Calculated properties

crystal, system, functional, remark, cc component of the optical mass tensor for undoped host bands rigidly filled to the same electron density [m_e], optical effective mass normal to c of the undoped host at the same electron density in the rigid-band approximation [m_e]
"Zn-site-doped ZnO (P63mc, [Bi]/([Bi]+[Zn]) = 6.25%, N_Bi = 2.6×10²¹ cm⁻³)", "periodic neutral impurities, r2SCAN lattice of the undoped host, spin-orbit coupling neglected", LAK on r2SCAN geometries, the same calculation in HSE06 missed its lab check, 0.567, 0.586
GaAlAs2 (space group P-4m2) with 6.25% of the As atoms replaced by Te (1.4×10²¹ cm⁻³), "ordered alloy, periodically repeated neutral dopants, lattice constants fixed at the undoped r2SCAN values, no SOC", TASK on r2SCAN geometries, the same calculation in HSE06 missed its lab check, 0.422, 0.364
Zn2SnO4 (P4122) with Sb/(Sb+Zn) = 3.12% (7.7×10²⁰ cm⁻³), "periodic neutral impurity centers of point group 2, first coordination shell of 4 O, pristine r2SCAN lattice vectors, non-SOC calculation", TASK on r2SCAN geometries, the same calculation in HSE06 missed its lab check, 0.421, 0.414
"I-substituted SnO2 (P42/mnm, O-site dopant fraction x = 2.08%, N_I = 1.1×10²¹ cm⁻³)", "neutral-dopant supercell, cell held at the pristine r2SCAN lattice, mirror-only site symmetry, spin-orbit coupling omitted", TASK on r2SCAN geometries, "the same calculation in HSE06 missed its lab check; another form is close in energy, and other methods may prefer it", 0.366, 0.442
"hydrogen-doped TiO2 in the anatase (I41/amd) structure (H on 3.12% of O sites, 1.8×10²¹ H atoms per cm³)", "periodic neutral impurities, r2SCAN lattice of the undoped host, spin-orbit coupling neglected", HSE06 on r2SCAN geometries, this method missed its lab check, 10.8, 0.698
"wz-CdSe (P6_3mc) with 2.78% In substitution on the Cd sublattice, 4.9×10²⁰ cm⁻³", "regular array of uncharged dopant atoms, r2SCAN+rVV10-optimized cell of the undoped host, spin-orbit effects omitted", r2SCAN meta-GGA, the same calculation in HSE06 missed its lab check, 0.311, 0.345